monolayer SnSb<sub>2</sub>Te<sub>4</sub> stacked on monolayer GaSe was studied in r2SCAN+rVV10 with HSE06 band edges (remark: this method failed a lab check: barrier for holes), where its VBO (GaSe relative to SnSb<sub>2</sub>Te<sub>4</sub>) equals -1.34 eV.